Calculated properties

According to DFT-r2SCAN, Tm$_{6}$ReO$_{12}$ (#148) (remark: 4f moments left out; the magnetic order is undecided) has a total magnetic moment per atom of 0.05 μB per atom. At the DFT-r2SCAN level, the LaIr$_{2}$In$_{7}$(105) surface (#139) shows an E$_{surf}$ of 0.91 J/m^2. At the HSE06, as a correction to r²SCAN level, the BaSrCaWO$_{6}$(010) surface (#8) shows a HSE06 electron affinity of 2.13 eV and an ionisation energy (IE) of the most stable crystal face calculated with HSE06 of 6.69 eV. According to DFT-r2SCAN, NH4ScAs2O7 (P21/c) has an ε$_{STH}$ − ε$_{VBM}$ of 2.46 eV and a self-trapping energy for holes of 0.961 eV. At the DFT-HSE06 level, MgZn$_{4}$S$_{5}$ (#156) shows a calculated min. direct gap of 3.45 eV. According to DFT-HSE06, BaGe$_{7}$N$_{10}$ (#7) has a calculated min. direct gap of 3.92 eV. At the DFT-r2SCAN level, SrCuSb$_{2}$ (#62) shows a total magnetic moment per atom of 0.00 μB per atom. At the DFT-r2SCAN level, TlNd$_{3}$Te$_{2}$ (#12) shows a ΔE$_{f}$ of -1.33 eV/atom. At the DFT-r2SCAN level, the Lu$_{3}$Sb$_{5}$O$_{12}$(211) surface (#217) shows an E$_{surf}$ of 0.89 J/m^2. At the DFT-HSE06 level, LiMg$_{6}$CrO$_{8}$ (#123) shows a calculated energy band gap of 3.28 eV. At the revTPSS level, Pd$_{4}$Au$_{3}$ (#71) shows a total magnetic moment per atom of 0.00 μB per atom. According to r²SCAN+U, ZrVO$_{4}$ (#88) has a ΔE$_{f}$ of -3.12 eV/atom.